gas-phase dissociative ionization e⁻ + NbEtF4 → NbEtF3 + F⁺ + 2 e⁻ / CCSD(T)//ωB97X-D3(BJ) (remark: not checked against measurements) / thermochemical threshold energy at 0 K 22.74 eV